Calculated properties

We ran transition-state theory on r2SCAN+rVV10 (no better than guessing on published processes) on the initial uptake of (2,4-dimethylpentadienyl)(ethylcyclopentadienyl)ruthenium after the inhibitor trimethoxy(propyl)silane (100 Pa; a layer with a one-molecule gap in each cell wherever it stays) on bare TiN(100) compared with a-Si3N4 terminated by 4.3 NH2 and 4.3 NH groups per nm² (10 Pa precursor partial pressure) (remark: this method missed its lab check on sticking probabilities; first steps on ideal surfaces, not a film's selectivity; one patch of a glass that a learned potential made; the limits are for a further step that takes 1 s or no time; the slab has a lower form; this approach missed its lab check on selectivity) and found that its lower end of the estimated range of log10 of the TiN(100) versus Si3N4 uptake-rate ratio at 250 °C is 7.8, its lower end of the estimated range of log10 of the TiN(100) versus Si3N4 uptake-rate ratio at 350 °C is 3.8, its upper bound on log10(r_TiN(100)/r_Si3N4) at 250 °C is 10.3 and its upper bound on log10(r_TiN(100)/r_Si3N4) at 350 °C is 7.6.

We ran r2SCAN+rVV10 on CO2 on am-InGaZnO4 with a surface OH concentration of 6.9×10¹⁴ cm⁻² (coverage 0.86 × 10¹⁴ cm⁻², molecular state) (remark: one small patch, and a learned potential made the glass; the surface is metastable, as it has a lower form; at best metastable, as a reacted form is lower in r2SCAN+rVV10; a bond of the surface opens) and found that its shortest bond from adsorbate O to surface Ga is 1.88 Å, its shortest bond from adsorbate C to surface O is 1.38 Å, its shortest O-H···O hydrogen bond length, from surface H to acceptor O is 1.78 Å and its largest C-O bond length change, adsorbed minus free molecule is 0.144 Å.

We ran r2SCAN meta-GGA on SrBi3 (space group Pm-3m) (r2SCAN structure) (remark: without dispersion, so weakly bound layers or chains may lie too far apart) and found that its mean Fermi velocity vF is 11.4 ×10⁵ m/s.

When SiI2OCH3* → CH3O* + SiI2* on Si-terminated NbSi2(10-12) is calculated with harmonic transition-state theory on rev-vdW-DF2 (remark: this method missed its lab check on barriers; the surface itself rearranges), the log10 of the site-normalized backward rate constant in s⁻¹ at unit coverages, 300 °C is 8.4.

When the reaction GeH4 → GeH3* + H* (opening one of the surface's Si-Si bonds) on 2×1-reconstructed Si(100) with both atoms of each dimer terminated by one Cl apiece (in-plane cell area 1.18 nm²) is calculated with HSE06-D3(BJ)//r2SCAN+rVV10 (remark: not checked against measurements), the reaction energy to the adsorbed products, relative to the separated reactants is 0.27 eV.

When MoCl5 adsorbed on a full inhibitor layer of trimethoxy(phenyl)silane (bound by SiPh(OMe)3 → SiC9H13O3* + ½ H2; 1.3 per nm²) on Mo(110) (clean surface) (in-plane cell area 1.54 nm²) is calculated with r2SCAN+rVV10, the nearest-neighbour distance from the molecule's Cl to surface Mo is 2.47 Å, the vertical distance of the precursor's Mo above the undisturbed layer's highest heavy atom is -1.3 Å and the sum of the Bader net atomic charges over the adsorbed molecule is -1.53 e.

We ran B2GP-PLYP-D3(BJ)//ωB97X-D3(BJ) on the gas-phase dissociation AcOEt → CH3CHOC(O)CH3 + H (parent molecule: ethyl acetate) (remark: not checked against measurements) and found that its bond dissociation energy (BDE) at 0 K is 4.04 eV.

We ran r2SCAN meta-GGA on Ag at the Σ3 (112) symmetric tilt boundary with a [1-10] tilt axis in fcc copper (substitutional solute on the Cu site, 3.19 atoms nm⁻²) and found that its shortest Ag–Cu interatomic distance is 2.52 Å, its Bader charge of the Ag solute is -0.09 e and its extra boundary-normal displacement of the grains compared with the clean boundary (positive = expansion) is 0.19 Å.

When In2O3:Nb (Ia-3, 6.25% of In sites, [Nb] = 1.9×10²¹ cm⁻³) (ordered array of neutral impurities, 6 nearest-neighbor O, pure host's r2SCAN lattice, local symmetry 2, spin-orbit coupling neglected) is calculated with LAK on r2SCAN geometries (remark: not checked against measurements; another form is close in energy, and other methods may prefer it; the Fermi level is uncertain), the EF − EC is 1.497 eV.

We ran HISS on a Si dangling bond (backed by three Si, a model of the Pb1 centre) near the interface of Si4O5N2 on Si(001) (1.0 Å into the Si from interface 2, total charge -1, reaction: Si-H → bare Si + H in a nearby bond) (remark: one path at one site in one model; a carrier stays in the bands, so the reacting atoms have another charge; the same calculation in HSE06 missed its lab check) and found that its Ea (forward) is 2.75 eV.

When Ti on the Si site in sinoite (N2OSi2) (charge -2, spin 1, about C1 symmetry, nucleus: Si with 3 N at 1.64 to 1.76 Å and 1 O at 1.65 Å, 2.98 Å from the atom with the most spin, mean of 2 alike) is calculated with HSE06 hybrid DFT (remark: this charge is never the stable one; the ground state is unsure; the isotropic part lacks core polarization), the smallest-magnitude principal value of the ²⁹Si hyperfine tensor is -11.5 MHz, the median-magnitude eigenvalue of A(²⁹Si) is -12.6 MHz and the ²⁹Si HF tensor principal value Aii (largest in magnitude) is -13.6 MHz.

When an In atom (bonded to 6 O at 2.15 to 2.27 Å) in In-Ga-Zn oxide (amorphous, 2:1:1 metal atomic ratio) (undefected host, quenched structure no. 1) is calculated with HSE06 on r2SCAN geometries (remark: such values missed their lab check, which had only other elements; a learned potential made the glass), the ¹¹⁵In NQCC (C_Q) is -147 MHz.

We ran r2SCAN+rVV10 on one Na atom on free-standing monolayer 1H-WS2 with two neighbouring S vacancies in the upper face (where it lands from above) (remark: this method missed its lab check) and found that its signed height from the midplane of the layer, positive above is 2.81 Å.

When gaseous In(allyl)Me2 (name: (allyl)dimethylindium) is calculated with ωB97M-V//ωB97X-D3(BJ), the cation relaxation energy (E_relaxed − E_neutral geometry) is -0.94 eV.

When the etch step (*Ge)(*GeH)(*Si)Si(OH) + H2O(g) → (*GeH)(*Si)Si(OH)2 + *GeH (H2O breaking the Si-Ge back bond) on Si0.5Ge0.5(100)-(2×1):H (one H per dimer atom) (scission of the 2.40 Å bond at the Si center initially coordinated by one O (1.66 Å), one Si (2.36 Å) and two Ge (2.40, 2.47 Å), 1.22 nm² cell) is calculated with HSE06-D3(BJ)//r2SCAN+rVV10 with a ωB97M-V cluster correction (remark: not checked against measurements; one random arrangement of the alloy), the E_ads of the reactant (negative if bound) is -0.47 eV and the reaction energy from separated reactants to product is -0.21 eV.

When the reaction tmm* + O* → CH2C(CH)CH2* + OH* on Ru(10-15) (tmm: trimethylenemethane) is calculated with harmonic transition-state theory on optB88-vdW//rev-vdW-DF2 (remark: the same calculation in rev-vdW-DF2 missed its lab check on barriers), the log10 of the site-normalized forward rate constant in s⁻¹ at unit coverages, 200 °C is -3.8, the log10 of the site-normalized forward rate constant in s⁻¹ at unit coverages, 300 °C is -0.8, the log10 of the site-normalized forward rate constant in s⁻¹ at unit coverages, 400 °C is 1.3 and the log10 of the site-normalized backward rate constant in s⁻¹ at unit coverages, 300 °C is 0.2.

When a pair made of Ti on the Hf site and a H interstitial in monoclinic HfO2 (charge 0, spin 1/2, about C1 symmetry, nucleus: O with 1 H at 0.99 Å, 1 Ti at 2.15 Å and 2 Hf at 2.18 to 2.25 Å, 2.15 Å from the atom with the most spin) is calculated with HSE06 hybrid DFT, the principal component of A(¹⁷O) with the smallest absolute value is 1.49 MHz, the intermediate-magnitude principal value of the ¹⁷O hyperfine tensor is 3.82 MHz, the ¹⁷O A-tensor eigenvalue of largest magnitude is 4.42 MHz and the core-polarisation term of the isotropic ¹⁷O HFCC is -0.50 MHz.

We ran ωB97M-V//ωB97X-D3(BJ) on loss of OH⁺ from gaseous AlH2(OH)⁺ to leave neutral AlH2 (remark: not checked against measurements) and found that its dissociation energy D_0 is 8.15 eV.

We ran B2GP-PLYP-D3(BJ)//ωB97X-D3(BJ) on the reaction C2HCl3(g) → CCl2CH(g) + Cl(g) (parent molecule: trichloroethylene) (remark: not checked against measurements) and found that its bond dissociation energy (BDE) at 0 K is 3.99 eV.

We ran RPBE//rev-vdW-DF2 on AlCpCl2 adsorbed on Al-terminated RuAl(100) (remark: the same calculation in rev-vdW-DF2 missed its lab check) and found that its adsorption energy (negative values indicate binding) is -1.23 eV and its formation energy ΔEf with respect to solid aluminum and gaseous CH4, HCl and H2 is 3.19 eV.

When one Ne atom in amorphous SiO2 is calculated with transition-state theory on rev-vdW-DF2 on r2SCAN+rVV10 geometries (remark: not checked against measurements; a learned potential made the glass; uncertain by an order of magnitude or more), the log₁₀[P/(mol m⁻¹ s⁻¹ Pa⁻¹)] for the dilute gas at 25 °C, 5-cell median is -21.0, the log₁₀[P/(mol m⁻¹ s⁻¹ Pa⁻¹)] for the dilute gas at 200 °C, 5-cell median is -18.3, the log₁₀[P/(mol m⁻¹ s⁻¹ Pa⁻¹)] for the dilute gas at 400 °C, 5-cell median is -16.9 and the log₁₀[P/(mol m⁻¹ s⁻¹ Pa⁻¹)] for the dilute gas at 900 °C, 5-cell median is -15.5.

We ran transition-state theory with Eckart tunneling on ωB97M-V//ωB97X-D3(BJ) on gas-phase abstraction from MoO2F2 by atomic hydrogen to form MoO2F and HF (remark: not checked against measurements) and found that its log10 of the fraction of collisions leading to reaction at 100 °C (high-pressure limit) is -10.2, its log10 of the fraction of collisions leading to reaction at 200 °C (high-pressure limit) is -8.5, its log10 of the fraction of collisions leading to reaction at 300 °C (high-pressure limit) is -7.4 and its log10 of the fraction of collisions leading to reaction at 400 °C (high-pressure limit) is -6.6.

When an Al vacancy in monoclinic Al8Mo3 (space group C2/m) (monoclinic cell with β = 101°, site of point symmetry m and multiplicity 4, lowest such form identified) is calculated with PBEsol + dilute-defect thermodynamics with r2SCAN vibrations (remark: the same calculation in r2SCAN missed its lab check on diffusion in compounds), the log10 of the equilibrium defect concentration per lattice site at 400 °C in the stoichiometric crystal is -15.4, the log10 ceq (per lattice site) at 400 °C, Al-rich by 0.2 at.% is -18.0 and the log10 ceq (per lattice site) at 400 °C, Mo-rich by 0.2 at.% is -12.8.

We ran DD-PBE0 on HSE06 geometries on a pair made of Al on the Ga site and a N self-interstitial in α-GaN (charge 0, spin 1/2, about C1 symmetry, nucleus: Ga with 4 N at 1.86 to 1.93 Å, 1.86 Å from the atom with the most spin) (remark: the isotropic part lacks core polarization) and found that its gallium-69 contact hyperfine constant is -73.9 MHz and its axial hyperfine coupling constant b of ⁶⁹Ga (with A∥ = a + 2b) is 2.38 MHz.

When the splitting of SiI2CH3* into CH3* and SiI2* on the tetragonal MoSi2(112) surface with silicon as the outermost layer is calculated with optB88-vdW//rev-vdW-DF2 (remark: the same calculation in rev-vdW-DF2 missed its lab check; only an estimate, as no saddle converged), the intrinsic activation energy of the surface step, from the adsorbed reactant is 1.16 eV.

We ran transition-state theory on rev-vdW-DF2//r2SCAN+rVV10 on the reaction [C2H5O]* + HfCp(NMe2)3 → NMe2* + [C2H5O]Hf(C5H5)(NMe2)2 (HfCp(NMe2)3 = (cyclopentadienyl)tris(dimethylamido)hafnium) at a full inhibitor layer of ethanol (bound by EtOH → C2H5O* + ½ H2; 6.7 per nm²) on W(110) (clean surface) (surface cell area 1.48 nm², p = 10 Pa) (remark: not checked against measurements; an inhibitor lifts off the surface, over an unknown barrier; from a constrained structure, not a true saddle; with estimated vibrations) and found that its log10 of the rate constant from the adsorbed state in s⁻¹ at 250 °C is -37.4.

When splitting of CH3C(N)NC* into co-products CH3CN* and CN* on the (111) face of iridium is calculated with harmonic transition-state theory on optB88-vdW//rev-vdW-DF2 (remark: the same calculation in rev-vdW-DF2 missed its lab check on barriers), the log10(kf/s⁻¹) at 200 °C is 4.9, the log10(kf/s⁻¹) at 300 °C is 6.5, the log10(kf/s⁻¹) at 400 °C is 7.7 and the log10 of the site-normalized backward rate constant in s⁻¹ at unit coverages, 300 °C is 9.0.

When the band of the antisymmetric deformation of CH3 bonded to C (mixed with the scissor of CH2 bonded to C and N; 5 modes per cell) at the reacting site after the step Ge-H* + Hf(NEtMe)4 → Ge-Hf(NEtMe)3* + HNEtMe on Ge(100)-(2×1), with one H on each dimer atom (1.3 nm² cell) is calculated with rev-vdW-DF2 (remark: the product may have lower forms), the intensity-weighted average harmonic wavenumber is 1432 cm^-1.

When one He atom in non-crystalline Si3N4 (guest at the saddle point in one glass model's migration bottleneck, inside a ring with 4 Si and 4 N members, centred 1.39 Å from the nearest atom before gas insertion, tightest contact He to N 2.04 Å) is calculated with r2SCAN+rVV10 (remark: a learned potential made the glass), the Bader atomic charge Q(He) is -0.06 e, the maximum host-atom displacement is 0.65 Å and the distortion energy of the glass matrix is 0.58 eV.

We ran r2SCAN+rVV10//rev-vdW-DF2 on CH3O on β-Mo2N(001) with both Mo and N atoms in the terminating layer (remark: the same calculation in rev-vdW-DF2 missed its lab check) and found that its formation energy w.r.t. CH4(g) + H2O(g) + H2(g) is -0.09 eV.

When an As interstitial in bixbyite In2O3 (defect charge +3, carrier-phonon scattering not included) is calculated with PBEsol (partly with r2SCAN force constants) + T-matrix and Boltzmann transport (remark: the same calculation in r2SCAN missed its lab check on dopants that give free carriers; the defect's scattering is probably a little low; rough, as it's largely extrapolated to long waves; rough, as an atom is too loosely held to be harmonic), the κL at 300 K with 1 × 10²¹ defects/cm³ is 1.87 W/m-K.

When an O atom (of a hydroxyl; neighbours Ga at 1.91 Å (which has 4 O), Zn at 2.08 Å (5 O), In at 2.57 Å (6 O); H at 0.997 Å; 1.0 Å from the defect) at interstitial H (charge +1; as a hydroxyl; nearest metals Ga at 2.3 Å, Ga at 2.5 Å, Zn at 2.7 Å, Ga at 3.3 Å and In at 3.3 Å) in In-Ga-Zn oxide (amorphous, 2:1:2 metal atomic ratio) is calculated with r2SCAN with a full core hole (remark: such values missed their lab check; a learned potential made the glass; includes a lasting rearrangement of the glass), the O K-edge XAS onset shift vs. the same atom in the defect-free structure is 1.27 eV and the shift of the intensity-weighted mean energy of the O K-edge absorption vs. the same atom with the defect absent is 0.96 eV.